Simulation summary

* Pd3Pt3Ag2 (C2/m): optB88-vdW (remark: doubtful: it includes the strain energy of another functional's geometry) mixing energy relative to Pd$_3$Ag and Pt$_3$Ag in the Cmmm structure -9.960 meV atom⁻¹